HSEsol predicts that tetragonal Fe4Pd4Ni in I4/mmm has a calculated E_gap of 0.0 eV.

hybrid DFT (HSE06) gives tetragonal MgAgZn2 in I-4m2 (remark: doubtful: it includes the strain energy of another functional's geometry) a formation energy of -0.1 eV/atom.

DFT (PBEsol) predicts that hexagonal Hf6PtP2 in P-62m has a bulk modulus B of 159 GPa.

PBEsol+DMFT predicts that a (100) thin film of iron digermanide (FeGe2) (about 9 Å thick, with Sn for the outermost Ge) has a calculated E_gap of 0.0 eV.

DFT (r2SCAN) predicts that the CsCl-type neptunium arsenide(110) surface in Pm-3m (9.7 Å film) has a density of states N(E) averaged over approximately E_F ± 0.2 eV of 0.959 states/eV per atom, a near-E_F spin polarization of 82.33 % and a largest on-site spin moment of 3.999 μ_B.

DFT (r2SCAN) gives monoclinic MgCu5 in C2/m a formation energy of 0.0 eV/atom.

rMS-RPBEl predicts that a neutral Ga vacancy (site 4 of 6) in monoclinic Ga6Al2NP7 in Pm (32-atom cell) (remark: doubtful: the moment doesn't fit the electron count, so bands are partly filled on this k-mesh) has a total magnetic moment per cell of 1.667 μ_B and a largest on-site spin moment of 0.536 μ_B.

r²SCAN+D3(BJ) gives a neutral Ti vacancy in rhombohedral titanium ditelluride (TiTe2) in R-3m (36-atom cell, Ti-rich) a defect formation energy of 4.0 eV.